Formula & Space group & Method & Remark & net magnetization [μB per atom] \\
\hline
molybdenum oxide (Mo$_9$O$_{26}$) & P2/c, monoclinic & r2SCAN+U & the magnetic order is undecided & 0.00 \\
Cs2TlMnBr3Cl3 & I4/mmm & r2SCAN+rVV10 & - & 0.00 \\